Task: estimate the DD-r2SCANH with spin-orbit coupling result for BaHg$_{2}$F$_{6}$ (barium mercury fluoride) (space group #139).
Answer: excess of the smallest direct bandgap over the fundamental bandgap at the DD-r2SCANH level 0.00 eV

Task: estimate the DD-r2SCANH with spin-orbit coupling result for TlCaZrF$_{7}$ (thallium calcium zirconium fluoride) (space group #63).
Answer: excess of the smallest direct bandgap over the fundamental bandgap at the DD-r2SCANH level 0.06 eV

Task: estimate the DD-r2SCANH with spin-orbit coupling result for HSeY (space group #187).
Answer: excess of the smallest direct bandgap over the fundamental bandgap at the DD-r2SCANH level 0.31 eV

Q: What does DD-r2SCANH give for KVO(SO4)2 (space group P212121)?
A: The excess of the smallest direct bandgap over the fundamental bandgap at the DD-r2SCANH level is 0.00 eV.

Q: What does DD-r2SCANH with spin-orbit coupling give for TlSe-type InS$_{2}$Tl?
A: The excess of the smallest direct bandgap over the fundamental bandgap at the DD-r2SCANH level is 0.00 eV.

Task: estimate the DD-r2SCANH with spin-orbit coupling result for B$_{4}$C$_{2}$Lu$_{2}$O$_{12}$ (space group #2).
Answer: excess of the smallest direct bandgap over the fundamental bandgap at the DD-r2SCANH level 0.00 eV

Q: What does DD-r2SCANH with spin-orbit coupling give for InBr (indium bromide) (space group #63)?
A: The excess of the smallest direct bandgap over the fundamental bandgap at the DD-r2SCANH level is 0.48 eV.

Task: estimate the DD-r2SCANH with spin-orbit coupling result for TlTcO4 (space group I41/amd).
Answer: excess of the smallest direct bandgap over the fundamental bandgap at the DD-r2SCANH level 0.00 eV

Q: What does DD-r2SCANH give for Mg$_{3}$O$_{12}$Sc$_{2}$Si$_{3}$ (space group #62)?
A: The excess of the smallest direct bandgap over the fundamental bandgap at the DD-r2SCANH level is 0.00 eV.

Task: estimate the DD-r2SCANH with spin-orbit coupling result for LiTeOF5 (space group C2/m).
Answer: excess of the smallest direct bandgap over the fundamental bandgap at the DD-r2SCANH level 0.02 eV

Q: What does DD-r2SCANH with spin-orbit coupling give for ordered Au$_{2}$Se$_{0.5}$S$_{0.5}$ (space group #215)?
A: The excess of the smallest direct bandgap over the fundamental bandgap at the DD-r2SCANH level is 0.00 eV.

Task: estimate the DD-r2SCANH result for KLiMgCl$_{4}$ (potassium lithium magnesium chloride) (space group #82).
Answer: excess of the smallest direct bandgap over the fundamental bandgap at the DD-r2SCANH level 0.00 eV